LAK on r2SCAN geometries run on amorphous multicomponent oxide with In, Ga and Zn cations in a mole ratio of 5:1:6, In atom (neighbours O at 2.05, 2.08 and 2.10 Å; H at 2.24 Å; nearest metal In at 2.97 Å; 2.11 Å from the defect) at an O vacancy holding one H (charge 0; as H on metal; the missing O was bonded to 2 In and 2 Zn; nearest metals Zn at 1.9 Å, Zn at 2.1 Å, In at 2.1 Å, In at 2.3 Å and In at 3.7 Å) (remark: a learned potential made the glass; this form is never the stable one in HSE06) finished: spin-up minus spin-down s-electron count in the atomic PAW sphere = 0.041 electrons, p-projected spin density integrated over the atomic PAW sphere = 0.062 electrons, d contribution to the atomic spin moment inside the PAW sphere = 0.005 electrons
HSE06 on r2SCAN geometries run on amorphous InGaZnO4 (cooled at 270 K/ps), In atom (neighbours O at 2.05, 2.14, 2.17, 2.22 and 2.27 Å; nearest metal In at 3.22 Å; 4.26 Å from the defect) at an O vacancy (charge +1; the missing O was bonded to 3 In and 1 Ga; nearest metals In at 1.5 Å, In at 2.1 Å, In at 2.4 Å, Ga at 2.8 Å and In at 3.6 Å) (remark: a learned potential made the glass; this form is never the stable one in HSE06) finished: spin-up minus spin-down s-electron count in the atomic PAW sphere = 0.006 electrons, p-projected spin density integrated over the atomic PAW sphere = 0.003 electrons, d contribution to the atomic spin moment inside the PAW sphere = 0.001 electrons
DFT-r2SCAN run on amorphous In-Zn oxide (In:Zn = 1:3), In atom (neighbours O at 2.07, 2.10, 2.13, 2.19 and 2.27 Å; nearest metal Zn at 2.98 Å; 4.03 Å from the defect) at an O vacancy (charge +1; the missing O was bonded to 2 In and 2 Zn; nearest metals Zn at 1.8 Å, In at 2.1 Å, Zn at 2.2 Å, In at 2.9 Å and Zn at 3.0 Å) (remark: a learned potential made the glass; it may ionize in a larger cell; this form is never the stable one in HSE06) finished: spin-up minus spin-down s-electron count in the atomic PAW sphere = 0.002 electrons, p-projected spin density integrated over the atomic PAW sphere = 0.001 electrons, d contribution to the atomic spin moment inside the PAW sphere = 0.000 electrons
LAK on r2SCAN geometries run on non-crystalline Ga2O3, Ga atom (neighbours O at 1.85, 1.88, 1.89, 1.92 and 2.22 Å; nearest metal Ga at 2.80 Å; 4.99 Å from the defect) at an O vacancy (charge +1; the missing O was bonded to 3 Ga; nearest metals Ga at 1.6 Å, Ga at 2.8 Å, Ga at 2.9 Å, Ga at 3.2 Å and Ga at 3.3 Å) (remark: a learned potential made the glass; this form is never the stable one in HSE06) finished: spin-up minus spin-down s-electron count in the atomic PAW sphere = 0.004 electrons, p-projected spin density integrated over the atomic PAW sphere = 0.003 electrons, d contribution to the atomic spin moment inside the PAW sphere = 0.001 electrons
DFT-r2SCAN run on amorphous multicomponent oxide with In, Ga and Zn cations in a mole ratio of 1:2:1, In atom (neighbours O at 2.09, 2.14, 2.16, 2.18, 2.21 and 2.31 Å; nearest metal In at 3.16 Å; 4.62 Å from the defect) at an O vacancy (charge +1; the missing O was bonded to 1 In, 2 Ga and 1 Zn; nearest metals Ga at 1.8 Å, In at 1.9 Å, Ga at 2.5 Å, Zn at 2.6 Å and Ga at 3.8 Å) (remark: a learned potential made the glass; this form is never the stable one in HSE06) finished: spin-up minus spin-down s-electron count in the atomic PAW sphere = 0.003 electrons, p-projected spin density integrated over the atomic PAW sphere = 0.002 electrons, d contribution to the atomic spin moment inside the PAW sphere = 0.001 electrons
DFT-r2SCAN run on amorphous indium-zinc oxide (5:1 In:Zn), O atom (neighbours Zn at 1.98 Å (which has 5 O), Zn at 2.07 Å (4 O), Zn at 2.09 Å (5 O), In at 2.20 Å (5 O); 2.34 Å from the defect) with the most spin in its sphere at an O vacancy holding two H (charge +1; as two H on metals; the missing O was bonded to 3 In; nearest metals In at 2.1 Å, In at 2.1 Å, In at 2.2 Å, Zn at 3.3 Å and Zn at 3.4 Å) (remark: a learned potential made the glass; the structure isn't a minimum in HSE06; this form is never the stable one in HSE06) finished: spin-up minus spin-down s-electron count in the atomic PAW sphere = 0.006 electrons, p-projected spin density integrated over the atomic PAW sphere = 0.213 electrons
HSE06 on r2SCAN geometries run on amorphous In-Ga oxide (In:Ga = 2:1), O atom (neighbours Ga at 1.86 Å (which has 3 O), In at 2.09 Å (6 O), In at 2.29 Å (5 O), In at 2.37 Å (6 O); 2.78 Å from the defect) at an O vacancy (charge +1; the missing O was bonded to 1 In and 2 Ga; nearest metals Ga at 1.8 Å, Ga at 2.1 Å, In at 2.3 Å, In at 3.1 Å and In at 3.5 Å) (remark: a learned potential made the glass; it may ionize in a larger cell; this form is never the stable one in HSE06) finished: spin-up minus spin-down s-electron count in the atomic PAW sphere = 0.006 electrons, p-projected spin density integrated over the atomic PAW sphere = 0.054 electrons
HSE06 on r2SCAN geometries run on amorphous gallium-zinc oxide (1:1 Ga:Zn), Zn atom (neighbours O at 1.98, 2.01 and 2.09 Å; nearest metal Zn at 2.73 Å; 1.57 Å from the defect) with the most spin in its sphere at an O vacancy (charge +1; the missing O was bonded to 1 Ga and 2 Zn; nearest metals Zn at 1.6 Å, Zn at 2.0 Å, Ga at 2.8 Å, Ga at 3.2 Å and Ga at 3.4 Å) (remark: a learned potential made the glass; this form is never the stable one in HSE06) finished: spin-up minus spin-down s-electron count in the atomic PAW sphere = 0.142 electrons, p-projected spin density integrated over the atomic PAW sphere = 0.073 electrons, d contribution to the atomic spin moment inside the PAW sphere = -0.005 electrons